Simulation summary

We ran DFT (PBEsol) on the (110) surface of beta-Sn (4.1 Å thick) and found that its average nearest-neighbour interatomic distance is 2.916 angstrom, its z_max − z_min of the slab's atomic positions is 1.913 angstrom and its closest atom–atom distance is 2.916 angstrom.
When the (100) surface of TiSiO4 in #65 (9.4 Å thick) is calculated with DFT (PBEsol), the average nearest-neighbour interatomic distance is 1.780 angstrom, the z_max − z_min of the slab's atomic positions is 8.716 angstrom and the closest atom–atom distance is 1.691 angstrom.
When the (101) surface of Re2B in #140 (3.5 Å thick) is calculated with DFT-LDA, the average nearest-neighbour interatomic distance is 2.248 angstrom, the z_max − z_min of the slab's atomic positions is 2.000 angstrom and the closest atom–atom distance is 2.219 angstrom.
We ran DFT-LDA on the (10-10) surface of hcp Ru in P63/mmc (7.0 Å film) and found that its average nearest-neighbour interatomic distance is 2.579 angstrom, its z_max − z_min of the slab's atomic positions is 5.145 angstrom and its closest atom–atom distance is 2.577 angstrom.
We ran DFT (PBE) on the (11-20) surface of ZnSnAs2 in P3m1 (8.4 Å film) and found that its average nearest-neighbour interatomic distance is 2.515 angstrom, its z_max − z_min of the slab's atomic positions is 6.840 angstrom and its closest atom–atom distance is 2.427 angstrom.
When the (10-10) surface of CuZn in #166 (6.0 Å thick) is calculated with DFT (PBEsol), the average nearest-neighbour interatomic distance is 2.491 angstrom, the z_max − z_min of the slab's atomic positions is 5.058 angstrom and the closest atom–atom distance is 2.464 angstrom.
We ran DFT (r2SCAN) on the (100) surface of Ta2W2CN3 in #44 (7.3 Å thick) and found that its average nearest-neighbour interatomic distance is 2.122 angstrom, its z_max − z_min of the slab's atomic positions is 5.682 angstrom and its closest atom–atom distance is 2.017 angstrom.
When a film, in (11-20) orientation, of CoFe (~9 Å thick, outermost Fe replaced by Mn) is calculated with DFT (PBE) (remark: doubtful: the cells may differ in a second way, such as a distortion that only some of them made, so their differences needn't come from the stated change), the average nearest-neighbour interatomic distance is 2.395 angstrom, the geometric thickness (center to center of the outermost atoms) is 8.766 angstrom and the first-neighbor distance from a substitutional site to the film's host atoms is 2.493 angstrom.
We ran DFT (PBE) on the (110) surface of Ti2CN in #123 (4.3 Å thick) and found that its average nearest-neighbour interatomic distance is 2.077 angstrom, its z_max − z_min of the slab's atomic positions is 2.234 angstrom and its closest atom–atom distance is 2.043 angstrom.
We ran DFT (PBEsol) on the (001) surface of BiSb in P2/m (19.2 Å film) and found that its average nearest-neighbour interatomic distance is 2.949 angstrom, its z_max − z_min of the slab's atomic positions is 15.83 angstrom and its closest atom–atom distance is 2.872 angstrom.
We ran DFT (PBEsol) on the (10-10) surface of In3Al3SbP2As3 in #157 (12.4 Å thick) and found that its average nearest-neighbour interatomic distance is 2.455 angstrom, its z_max − z_min of the slab's atomic positions is 11.30 angstrom and its closest atom–atom distance is 2.310 angstrom.
When the (010) surface of ScCoSi in Pnma (4.0 Å film) is calculated with DFT (PBE), the average nearest-neighbour interatomic distance is 2.316 angstrom, the z_max − z_min of the slab's atomic positions is 2.244 angstrom and the closest atom–atom distance is 2.230 angstrom.